Simulation summary

- rhombohedral yttrium oxyfluoride, arsenic dopant on an oxygen site (AsO): r²SCAN arsenic Bader net charge at a total defect charge of +7 2.75 e, arsenic Bader net charge at a total defect charge of +5 1.64 e, arsenic Bader net charge at a total defect charge of +3 0.50 e, arsenic Bader net charge at a total defect charge of +1 -0.58 e, arsenic Bader net charge at a total defect charge of 0 -1.08 e, arsenic Bader net charge at a total defect charge of -1 -1.59 e